Simulation summary

## Co2FeSi in Fm-3m, Mn substituting for Fe, 1 in 8
PET-OMat-S (machine-learned potential) results
substitution energy E_sub: -0.38 eV